Compound; Case; Method; Remark; Log10 of the reaction probability per collision from the gas (300 °C, if the layer doesn't block it)
the reaction Mo(N(CH3)2)4* → Mo(CH3NCH2)(N(CH3)2)3* + H* on Mo(110) precovered with 11.4 O per nm²; 1.75 nm² cell; harmonic transition-state theory on RPBE//rev-vdW-DF2; "the layer has a lower arrangement that the search missed; any barrier to entering the layer is left out; may be too fast, as any rise to the separated fragments isn't counted"; -17.9